DFT results

AsSbSTe2 (C2/m), (010) surface, 4.0 Å film | GGA-PBE | electron affinity (EA): 3.80 eV
InAlPSb (P3m1) | PET-OMat-S (machine-learned potential) | mean atomic volume: 28.2 Å³ per atom
Fe3CoB4 (Pmn21) | GGA-PBEsol | formation enthalpy: -0.45 eV per atom
α-SnO, isolated sheet, 4 layers | vdW-DF-C09 | cleaving energy: 0.62 J/m²
HfSn₃S₈ (hafnium tin sulfide) (R3̄m), Cl dopant on a S site (next to 1 Hf and 2 Sn), 12.5% Cl | GGA-PBE | lattice constant a: 7.420 angstrom | lattice parameter c: 18.51 angstrom | ⟨d⟩ from the doped site to its 3 NNs: 2.817 angstrom | atomic volume change ΔΩ/Ω0: 3.417 %
Hf3Ge3N8 (R3), S substituting for N (next to 3 Ge), 1 in 16 | r²SCAN+rVV10 (remark: doubtful: it includes the strain energy of another functional's geometry) | substitution energy: 0.43 eV
WMoSi₄ (tungsten molybdenum silicide) (Cmmm), neutral vacant Mo site, 36-atom cell, from the pure elements | rSCAN (remark: doubtful: it includes the strain energy of another functional's geometry) | ΔEf: 3.86 eV
Bi₃SbS₂Te₄(010) surface (Cm), 6.3 Å film | LDA | average distance from each atom to its closest neighbor: 2.731 angstrom | vertical distance between the film's topmost and bottommost nuclei: 6.908 angstrom | minimum interatomic distance: 2.359 angstrom
La4HfZr2O12 (R-3) | GGA-PBE (remark: doubtful: it includes the strain energy of another functional's geometry) | ΔH_mix relative to La₄Zr₃O₁₂ (R3̄) and La₄Hf₃O₁₂ (R3̄): -1.493 meV atom⁻¹
In₂Al₂P₃As (Cm) | r²SCAN | ω_max(Γ) of the simulation cell: 429.4 cm-1
Zr₂N₂ClBr, Bi dopant on a Zr site (site 1 of 2) in a sheet, 1 in 8 | HSEsol (remark: doubtful) | M_tot per cell: 1 μ_B
MgZnSe2, (11-20) film, about 10 Å thick | GGA-PBEsol | lattice constant a: 6.711 angstrom | unit-cell edge length b: 7.077 angstrom | average distance from each atom to its closest neighbor: 2.445 angstrom | thickness t measured between outermost atomic centres: 8.677 angstrom